Simulation summary

| crystal | system | theory | remark | result |
|---|---|---|---|---|
| amorphous InGaZnO4 of low density (5.53 g/cm³) | O atom (bonded to 2 In and 1 Ga at 1.83 to 2.13 Å) (the higher in coupling of 2 such), defect-free, quenched sample 6 | LAK on r²SCAN geometries | such values missed their lab check; a learned potential made the glass | ¹⁷O quadrupole coupling C_Q (eQV_zz/h) 4.56 MHz |
| a-In-Zn-O (cation ratio In:Zn = 1:2) | O atom (bonded to 3 In and 1 Zn; 3.23 Å from the defect) at an O vacancy (charge 0; the missing O was bonded to 2 In and 2 Zn; nearest metals Zn at 1.7 Å, In at 1.8 Å, In at 2.1 Å, Zn at 2.9 Å and Zn at 3.5 Å) | HSE06 on r²SCAN geometries | such values missed their lab check; a learned potential made the glass; it may ionize in a larger cell; the sign means little, as η is near 1 | ¹⁷O quadrupole coupling C_Q (eQV_zz/h) -2.61 MHz |
| a-In-Ga-O (cation ratio In:Ga = 1:2) | O atom (bonded to 3 Ga; 3.02 Å from the defect) at an O vacancy holding one H (charge +1; as H on metal; the missing O was bonded to 1 In and 2 Ga; nearest metals Ga at 1.9 Å, Ga at 2.0 Å, In at 2.3 Å, In at 3.3 Å and Ga at 3.5 Å) | LAK on r²SCAN geometries | such values missed their lab check; a learned potential made the glass | ¹⁷O quadrupole coupling C_Q (eQV_zz/h) 5.96 MHz |
| a-In-Zn-O (cation ratio In:Zn = 2:1) | O atom (neighbours Zn at 1.97 Å (which has 4 O), In at 2.11 Å (4 O), In at 2.17 Å (6 O); 2.33 Å from the defect) at an O vacancy (charge +2; the missing O was bonded to 3 In and 1 Zn; nearest metals In at 2.1 Å, In at 2.2 Å, Zn at 2.3 Å, In at 2.7 Å and Zn at 3.2 Å) | LAK on r²SCAN geometries | such values missed their lab check; a learned potential made the glass; includes a lasting rearrangement of the glass | ¹⁷O quadrupole coupling C_Q (eQV_zz/h) 4.67 MHz; asymmetry parameter η of the electric field gradient tensor 0.35 |
| amorphous mixed oxide of indium, gallium and zinc in the atomic proportions 1:1:4 | O atom (bonded to 1 In, 1 Ga and 2 Zn; 2.77 Å from the defect) at interstitial H (charge -1; as H on metal; nearest metals Zn at 1.6 Å, Zn at 1.8 Å, In at 2.9 Å, Zn at 3.0 Å and In at 3.3 Å) | r²SCAN | such values missed their lab check; a learned potential made the glass; usually not the lowest form at this charge | ¹⁷O quadrupole coupling C_Q (eQV_zz/h) -2.61 MHz; asymmetry parameter η of the electric field gradient tensor 0.68 |
| amorphous mixed oxide of indium, gallium and zinc in the atomic proportions 1:2:1 | O atom (bonded to 1 Ga and 2 Zn; 2.91 Å from the defect) at an O vacancy holding one H (charge -1; as H on metal; the missing O was bonded to 3 Ga; nearest metals In at 1.6 Å, Zn at 1.7 Å, In at 2.6 Å, Ga at 2.7 Å and Zn at 3.9 Å) | r²SCAN | such values missed their lab check; a learned potential made the glass; metals trap two of the electrons, and in HSE06 such forms are almost never as stable as charge +1 | ¹⁷O quadrupole coupling C_Q (eQV_zz/h) 3.83 MHz; asymmetry parameter η of the electric field gradient tensor 0.80 |
| amorphous In-Ga-Zn oxide (In:Ga:Zn = 10:1:1) | O atom (bonded to 3 In; 2.96 Å from the defect) at an O vacancy holding one H (charge -1; as H on metal; the missing O was bonded to 3 In; nearest metals In at 2.1 Å, In at 2.2 Å, In at 2.4 Å, Ga at 2.9 Å and In at 3.5 Å) | r²SCAN | such values missed their lab check; a learned potential made the glass; it may ionize in a larger cell; metals trap two of the electrons, and in HSE06 such forms are almost never as stable as charge +1; includes a lasting rearrangement of the glass | ¹⁷O quadrupole coupling C_Q (eQV_zz/h) 5.64 MHz; asymmetry parameter η of the electric field gradient tensor 0.35 |
| amorphous mixed oxide of indium, gallium and zinc in the atomic proportions 4:2:3 | O atom (bonded to 1 In and 3 Zn; 2.70 Å from the defect) at an O vacancy holding one H (charge +1; as H on metal; the missing O was bonded to 3 In and 1 Zn; nearest metals In at 1.9 Å, Zn at 2.0 Å, In at 2.5 Å, In at 3.1 Å and Zn at 3.5 Å) | r²SCAN | such values missed their lab check; a learned potential made the glass | ¹⁷O quadrupole coupling C_Q (eQV_zz/h) -2.17 MHz; asymmetry parameter η of the electric field gradient tensor 0.53 |